DFT results

When the Mg–B complex (Mg_Ga–B_Ga) in wurtzite GaN (charge state 0, C1 symmetry) is calculated with r2SCAN meta-GGA, the average B–N bond length over 2 bonds to the defect B is 1.510 Å and the total spin moment m_spin is 1 μB.